compound & space group & case & method & remark & result \\
\hline
gallium(III) nitride & - & Ca incorporated on the Ga sublattice complexed with S incorporated on the N sublattice, in its lowest form at each charge & DFT-HSE06 & not checked against measurements & min eig(Pij), elastic dipole tensor, q = +1, EF − E_VBM = 0 (positive for expansion) 21.1 eV; intermediate principal value of the elastic dipole tensor (positive = expansive) for charge state +1, Fermi level at the VBM 31.8 eV; elastic dipole tensor, max. principal value (q = +1, EF at VBM, > 0 for expansion) 32.2 eV \\
HfZrO4 & Pc & N on O's site next to Ta on Hf's site, polar orthorhombic phase, Hf and Zr in alternate (001) planes, charge +1, spin 1/2, on the O site with 2 Hf and 1 Zr at a mean 2.11 Å, about C1 symmetry, nucleus: O with 2 Hf at 2.03 to 2.16 Å and 1 Zr at 2.15 Å, 2.68 Å from the atom with the most spin & DD-PBE0 on HSE06 geometries & this charge is never the stable one & ¹⁷O Fermi contact term -11.8 MHz; anisotropic ¹⁷O hyperfine coupling constant b (A∥ = a + 2b) -6.77 MHz; quadrupolar coupling constant χ of oxygen-17 1.74 MHz; atomic spin population (Voronoi partitioning) 0.039 electrons \\
gaseous W(SiHCl2)Br4 & - & - & ωB97X-D3(BJ) & - & permanent dipole moment 1.27 D \\
reaction AlH(Cp)* → Al(Cp)* + H* on Al/Cu-terminated θ-CuAl2(101) & - & - & harmonic transition-state theory on optB88-vdW//rev-vdW-DF2 & the same calculation in rev-vdW-DF2 missed its lab check on barriers; no saddle, as the path falls straight to the products & log10 k_fwd (s⁻¹) at 200 °C 10.7; log10 k_fwd (s⁻¹) at 300 °C 11.0; log10 k_fwd (s⁻¹) at 400 °C 11.3; log10 of the reverse reaction rate per site in s⁻¹ at unit coverages and 300 °C 9.8 \\
aqueous Si(SiH₃)₃–Br + H₃O⁺ acid hydrolysis reaction (Si–Br cleavage, cluster model of Si following a halogen etch) & - & 4 further explicit waters, etchant at 1 mol/L, associative path & LC-ωPBE-D3(BJ)/SMD//B3LYP-D4 & this method missed its lab check; probably too high, as the hydronium must stay beside the bond & G(reactant complex) − G(separated reactants) at 25 °C 31.2 kJ mol⁻¹; ΔG(INT) vs. separated reactants (adduct, 25 °C) 39.3 kJ mol⁻¹; Gibbs free energy of the product complex relative to the separated reactants at 25 °C 47.9 kJ mol⁻¹ \\
silicon & P6₃/mmc & hexagonal-diamond structure, in shear on (0001) along [2-1-10], other stresses relaxed & DFT-r2SCAN & - & interatomic distance of the Si-Si neighbours stretched most by the load at 0% strain in shear 2.351 Å; interatomic distance of the Si-Si neighbours stretched most by the load at 1.4% strain in shear 2.354 Å; interatomic distance of the Si-Si neighbours stretched most by the load at 3.5% strain in shear 2.360 Å; interatomic distance of the Si-Si neighbours stretched most by the load at 7% strain in shear 2.370 Å; interatomic distance of the Si-Si neighbours stretched most by the load at 10.5% strain in shear 2.380 Å; interatomic distance of the Si-Si neighbours stretched most by the load at 14% strain in shear 2.391 Å \\
SnS-type PbSnSSe monolayer with Sn and Se on top and Pb and S on the bottom & - & uniform polarization reversal at fixed lattice & r2SCAN+rVV10 & not checked against measurements & polarization switching barrier 4.42 meV per 4-atom cell \\
hafnia & Pca2₁ & Si incorporated on the Hf sublattice, net spin 1 μB at charge +1 and 0 μB at charge 0 & DFT-HSE06 & such values missed their lab check & effective mode energy in charge state +1, one-dimensional +1/0 configuration coordinate 28 meV; structural relaxation energy of the q = 0 state from the atomic positions of the q = +1 state 1.78 eV; SHR in charge state 0, from the geometry of charge state +1 56; effective mode energy in charge state 0, one-dimensional +1/0 configuration coordinate 28 meV; PL FWHM (0 K, electron capture, initial charge +1) 0.58 eV \\
gas-phase reaction IrCp(CO)(NCMe) → IrCp(CO) + MeCN & - & NCMe: acetonitrile & a collision-limit estimate on ωB97M(2)//PBE0-D3(BJ) & not checked against measurements; a ground state's spin is unsure & upper bound on log10(k∞/s⁻¹) at 200 °C -0.6; upper bound on log10(k∞/s⁻¹) at 300 °C 2.7 \\
one H substituting for O in amorphous In-Al-Zn oxide (In:Al:Zn = 3:1:2) & - & mean over sites & HSE06 (relaxed in HSE06) & a learned potential made the glass; not checked against measurements; the RPA puts such levels lower in energy; some of its traps are shallow in r2SCAN, and may ionise in a larger cell; at some sites another trap is over 1 eV lower & (+/-) charge transition level below the CBM -0.58 eV; energy of the conduction band minimum relative to the (+1/-1) transition level, after any downhill hop at each charge -0.76 eV \\
shorted FeCAP made of (001)-oriented Pca21 Hf₀.₅Zr₀.₅O₂ and W(110) electrodes & - & 8 cation planes thick, ordered alloy, bcc W strained to fit the film, abrupt single-domain model, polarization counted from cubic fluorite, with Al in place of all the outermost cations and 1/2 O removed for each outermost cation at its top interface, polarized away from the top interface & r2SCAN+rVV10 & not checked against measurements & shift in the top-electrode electron injection barrier, referenced to the stoichiometric interface 0.89 eV \\
clean Si₀.₅Ge₀.₅(100)-p(2×2) with buckled dimers & - & O atom (bonded to C, and to Si of the surface) of intact adsorbed CO2, coverage 0.82 per nm² & HSE06 ΔSCF on r2SCAN+rVV10 geometries & not checked against measurements; one random arrangement of the alloy & EB(O 1s) − EB(O 1s, O bonded to C in CO₂ gas) -5.01 eV \\
amorphous Al2O3 on amorphous InGaZnO4 & - & Ga atom (bonded to 5 O at 1.91 to 2.01 Å; 3.7 Å from the defect's centre; 0.6 Å into the amorphous InGaZnO4 from the interface) at a Ga vacancy with added 2 H (charge -1; 2.3 Å into the amorphous InGaZnO4 from the interface) in a stack & DFT-HSE06 & one small model of the interface; includes a wider rearrangement of the stack; an unsure alignment; the passivant doesn't stay bonded at the defect & IAO partial charge on Ga in the ground state 1.03 e \\
Rh₂Si & Pnma & off-center substitutional N at the Si site & DFT-PBEsol & not checked against measurements & E_f − E_f,min for N sites, Si-rich limit bounded by zero native defect formation energy 2.12 eV \\
reaction SiH₂Cl₂* → SiH₂Cl* + Cl* on Si-terminated IrSi(011) (axes b < a < c) precovered with 7.6 Si per nm² & - & 1.57 nm² cell & RPBE//rev-vdW-DF2 & not checked against measurements; the surface itself rearranges & ΔEr (each adsorbed species calculated separately) -0.94 eV \\
boron phosphide & F4̄3m & Ga_P at the B core of the 30° Shockley partial dislocation, Burgers vector 1/6⟨112⟩, line along ⟨110⟩, glide plane (111), core structure: glide set, with its core atoms paired along the line, one defect per 12.8 Å of line & DFT-r2SCAN & this method missed its lab check in Si & dislocation binding energy with the Fermi level at the middle of the band gap, positive if attractive, defect charge -1 in the bulk and 0 at the dislocation core 0.88 eV; binding energy to the dislocation in charge state +1 (positive = attractive) 1.24 eV; binding energy to the dislocation in charge state 0 (positive = attractive) 1.19 eV; binding energy to the dislocation in charge state -1 (positive = attractive) 0.57 eV \\
interstitial H near the interfaces of the HfO₂/SiO₂/Si(110) structure & - & 6.5 Å into the Si from interface 1, the upper (110) face of Si against SiO2, bonded to 2 Si at charge +1, bonded to 1 Si at charge -1 & DFT-r2SCAN & one site in one model; the same calculation in HSE06 missed its lab check & U_eff = E(q+1) + E(q−1) − 2E(q) at q = 0 -0.25 eV \\
Be & P63/mmc & in shear on (0001) along [1-100], other stresses relaxed & DFT-r2SCAN & - & Cauchy shear stress at 1.4% shear strain 2.45 GPa; Cauchy shear stress at 3.5% shear strain 6.03 GPa; Cauchy shear stress at 7% shear strain 11.5 GPa; Cauchy shear stress at 10.5% shear strain 15.9 GPa; Cauchy shear stress at 12.2% shear strain 17.0 GPa; Cauchy shear stress at 14% shear strain 17.4 GPa \\
fluorinated rutile GeO2(110), with 5.6 terminal F and 5.6 bridging F per nm², after adsorbing 3.7 HF per nm² & - & 1.07 nm² cell & r2SCAN+rVV10 & a rebuilt layer, which a real surface needn't reach; sensitive to the slab's thickness & mean q_Bader(O) before modification, lifted surface O bonded to 1 added H atoms -1.31 e; average Bader charge after modification on lifted surface O bonded to 1 added H -1.25 e; average length of the intact O–Ge back bonds before surface modification (lifted surface O bonded to 1 added H) 1.837 Å; mean interatomic distance r(O–Ge) in the modified structure for intact back bonds of outward-displaced surface O coordinated by 1 added H 1.926 Å \\
4H-silicon carbide & P6₃mc & B incorporated on the Si sublattice complexed with Mg incorporated on the Si sublattice, on the quasi-cubic site of Si and the quasi-cubic site of Si, net spin 3 μB at charge 0 and 2 μB at charge -1, in a metastable form at charge -1 & DFT-r2SCAN & the spin is unsure; this method missed its lab check & (0/-) charge transition level above the VBM 0.41 eV; (0/-) charge transition level below the CBM 2.20 eV \\
bare Rh(111) & - & surface Rh atom (bonded to 9 Rh, and to Cl of the adsorbate; 0.1 Å above the adsorbate-free surface's top heavy atom; one of 2 alike) beside intact adsorbed GaCl3, coverage 1.01 per nm² & r2SCAN ΔSCF on r2SCAN+rVV10 geometries & its lab check passed, but had no case like this; at best metastable, as a reacted form is lower & binding energy of the Rh 3d5/2 photoemission line (zero at the Fermi level, calibrated using one measured line) 307.02 eV; Rh 3d5/2 core-level shift with respect to the substrate line -0.20 eV; Rh 3d5/2 XPS shift due to initial-state effects, measured from the substrate's own peak -0.30 eV; final-state (screening) contribution to the Rh 3d5/2 binding energy shift from the substrate line 0.10 eV \\
Mg2 cluster adsorbed on the bare theta-TaN(0001) surface with Ta termination & - & lowest form found, unreacted with the surface & RPBE & the same calculation in r2SCAN+rVV10 missed its lab check & per-atom dissociation energy of the supported cluster into isolated adatoms -0.06 eV; energy required to detach a single atom from the cluster onto the bare surface as an isolated adatom -0.13 eV; E_f/atom, referenced to the bulk metal -0.54 eV; per-atom atomisation energy of the adsorbed cluster into gas-phase atoms, leaving the clean slab 1.87 eV \\
elementary step O₃* → O₂* + O* on EtCp-covered Ir(111) (1.2 EtCp nm⁻²) & - & 1.61 nm² cell & r2SCAN+rVV10//rev-vdW-DF2 & not checked against measurements; an adsorbed state may be short-lived; it may split as it lands & ΔEr (each adsorbed species calculated separately) -2.15 eV \\
amorphous SiCN:H with a hydrogen content of 21 at.% (simulation cell Si₄₆N₃₂C₂₆H₂₈) & - & reaction Si-C + H2 → Si-H + H-C of one molecule with one Si-C bond, at one 1.91 Å bond picked as typical, with the attacked Si bonded to 2 N and 2 C, and the leaving C to 1 H and 3 Si at angles of 97°, 112° and 127° to the bond, at the transition state & r2SCAN+rVV10 & the glass is a bond-switching model; other bonds change too & Bader charge on the attacked Si atom 2.90 e; QTAIM charge of the leaving C atom -1.82 e; atoms-in-molecules (AIM) net charge of the molecule's attacking hydrogen -0.57 e; partial charge (Bader) on the transferred H 0.14 e \\
Sb_Sn-doped Zn₂SnO₄ (P₄₁₂₂) at 6.25% Sn-site occupancy, 7.7×10²⁰ cm⁻³ & - & periodic array of neutral dopants, at the undoped r2SCAN lattice, site symmetry 2 & DFT-r2SCAN & not checked against measurements & average distance from Sb to its nearest neighbors 2.012 Å; smallest interatomic separation between Sb and its nearest neighbors (NN) 1.977 Å; maximum nearest-neighbor (NN) distance d_max of Sb 2.042 Å; displacement of the Sb atom from its ideal lattice site 0.02 Å; mean NN distance dNN of the replaced atom (undoped host) 2.076 Å \\
rutile stannic oxide & P4₂/mnm & Ir incorporated on the Sn sublattice, charge +2, spin 1/2, about D2h symmetry, nucleus: Sn with 6 O at 2.05 to 2.08 Å, 5.87 Å from the atom with the most spin, mean of 4 alike & PBEsol on HSE06 geometries & - & atomic spin population (Voronoi partitioning) 0.000 electrons \\
Ge(100)-(2×1) with every dimer capped by one OH and one H, the OH groups aligned on one side of the row & - & F atom (in F5W; bonded to W) of the adsorbed product of the step O-H* + WF6 → O-WF5* + HF, coverage 0.78 per nm² & r2SCAN ΔSCF on r2SCAN+rVV10 geometries & its lab check passed, but had no case like this; the product may have lower forms; less sure, as electrons probably drifted into a level that the hole pulls down & F 1s binding energy (referenced to the vacuum level of the adsorbate-free surface, calibrated to one measured line) 689.53 eV \\
hydroxylated (101) face of α-cristobalite SiO₂ with 4.9 OH nm⁻² present as single silanols & - & band of the O-H stretch of hydrogen-bonded OH bonded to Si (one mode per cell) at the reacting site before the step O-Hf(OMe)3* → O-HfH(OMe)2* + H2C=O (earlier: Hf(OMe)4 monomer binds at O-H and loses OMe as MeOH), 1.6 nm² cell & r2SCAN+rVV10 & such values missed their lab check in r2SCAN+rVV10 & harmonic frequency 3384 cm^-1; harmonic wavenumber with deuterium substituted for hydrogen 2473 cm^-1 \\
adsorbed AlCp(N(CH₃)₂)2 on the Al–Ru-terminated (110) surface of RuAl & - & - & detailed balance with unit sticking on optB88-vdW//rev-vdW-DF2 & the same calculation in rev-vdW-DF2 missed its lab check on binding energies; an adsorbate's ring lies on the surface, and has nearly left its metal & log10 of the desorption rate constant in s⁻¹ at 200 °C -19.4; log10 of the desorption rate constant in s⁻¹ at 300 °C -12.1; log10 of the desorption rate constant in s⁻¹ at 400 °C -7.0 \\
amorphous In-Ga-Zn-O (In:Ga:Zn = 2:1:3) & - & O atom (bonded to 2 In and 2 Zn; 2.52 Å from the defect) at interstitial H (charge -1; as a hydroxyl; nearest metals Zn at 2.1 Å, Zn at 2.3 Å, Zn at 2.4 Å, In at 2.5 Å and In at 2.7 Å) & DFT-r2SCAN & not checked against measurements; a learned potential made the glass; the structure isn't a minimum in HSE06; metals trap two of the electrons, and in HSE06 such forms are almost never as stable as charge +1; includes a lasting rearrangement of the glass; without the cell's charged background, about 0.2 eV higher per unit of positive charge; with the core hole its sign may differ & O 1s binding energy shift without final-state effects, relative to the O average in the defect-free film -0.12 eV; O 1s binding energy shift in the initial-state approximation, relative to the same atom without the defect -0.28 eV \\
the reaction SiH3Cl* → SiH2Cl* + H* on Ru/Si-terminated CsCl-type RuSi(110) precovered with 13.4 O per nm² & - & 0.97 nm² cell & optB88-vdW//rev-vdW-DF2 & the same calculation in rev-vdW-DF2 missed its lab check on clean surfaces' barriers; the surface itself rearranges; the layer rearranges into a lower form than its reference; it may split as it lands; the layer has a lower arrangement that the search missed; counts from the reactant's rearranged layer; may include a further rebuilding of the surface & ETS − EIS, with the adsorbed reactant as initial state 1.67 eV \\
sublimation 1/2 Al2(C7H17N2O)2(Me)4(s) → AlC9H23N2O(g) (C7H17N2O has SMILES CN(C)CC([O-])CN(C)C) & - & molecular crystal, space group P-1, 1 formula unit per primitive cell, hypothetical packing copied from the In analogue, an ordered model of a disordered crystal & r2SCAN-D4//rev-vdW-DF2 & the same calculation in rev-vdW-DF2 missed its lab check on differences between like compounds & enthalpy change on sublimation at 298 K 121.8 kJ mol⁻¹ \\